Computed values

We ran r2SCAN+rVV10 on Bi2PtTe (Pnma, orthorhombic) and found that its nearest neighbours (Pt–Te) is 2.69 Å and its nearest neighbours (Pt–Bi) is 2.85 Å.
We ran r2SCAN+rVV10 on NpU2Rb3S6 (C2/m, monoclinic) and found that its nearest neighbours (U–S) is 2.83 Å, its nearest neighbours (Np–S) is 2.84 Å and its nearest neighbours (Rb–S) is 3.32 Å.
When SrCoNiSi2 (I-4m2) is calculated with r2SCAN, the nearest neighbours (Co–Si) is 2.28 Å, the nearest neighbours (Ni–Si) is 2.28 Å and the nearest neighbours (Sr–Si) is 3.22 Å.
When AlFe2 (P-3m1, trigonal) is calculated with r2SCAN, the nearest neighbours (Fe–Fe) is 2.44 Å and the nearest neighbours (Fe–Al) is 2.55 Å.
When AuCuCa (P-6m2, hexagonal) is calculated with r2SCAN, the nearest neighbours (Cu–Au) is 2.54 Å and the nearest neighbours (Ca–Au) is 3.16 Å.
We ran r2SCAN on CuNiSc2 (P4/mmm, tetragonal) and found that its nearest neighbours (Sc–Cu) is 2.76 Å and its nearest neighbours (Sc–Ni) is 2.76 Å.
We ran r2SCAN on NaBa4Am3O12 (Im-3m) and found that its nearest neighbours (Am–O) is 2.00 Å, its nearest neighbours (Na–O) is 2.33 Å and its nearest neighbours (Ba–O) is 3.06 Å.
We ran r2SCAN on Sr3CaRe2N6 (P-3m1) and found that its nearest neighbours (Re–N) is 1.78 Å, its nearest neighbours (Ca–N) is 2.40 Å and its nearest neighbours (Sr–N) is 2.60 Å.
When AlAsO4 (Cmmm) is calculated with r2SCAN, the nearest neighbours (As–O) is 1.80 Å and the nearest neighbours (Al–O) is 1.85 Å.
We ran r2SCAN+rVV10 on SmTl9Te6 (I4/m, tetragonal) and found that its nearest neighbours (Sm–Te) is 3.13 Å and its nearest neighbours (Tl–Te) is 3.20 Å.
When U2Ag2BaS7 (I4/mmm, tetragonal) is calculated with r2SCAN+rVV10, the nearest neighbours (U–S) is 2.53 Å, the nearest neighbours (Ag–S) is 2.63 Å and the nearest neighbours (Ba–S) is 3.48 Å.
We ran r2SCAN+rVV10 on La4As2S9 (Pbcn, orthorhombic) and found that its nearest neighbours (As–S) is 2.24 Å and its nearest neighbours (La–S) is 2.86 Å.